Calculated properties

ZrO$_2$ with the antipolar Pbca structure, clamped to the polar phase's (111) plane at +2% biaxial strain, in its own lowest orientation; r2SCAN+rVV10; average Bader charge of Zr: 2.69 e; average Bader charge of O: -1.35 e